Calculated properties

When Ru self-diffusion along the coincidence interface of Ru(0001) with Al-terminated α-Al2O3(0001) (matched at 3:1 surface cells, rotated by 30°, Al2O3 strained by -1.6% and -1.6%) is calculated with DFT (r2SCAN) (remark: this method missed its lab check; an idealized interface; not relaxed in its magnetic state; the cell's two interfaces act on each other across the thin layer), the formation energy of the Ru vacancy is 1.27 eV.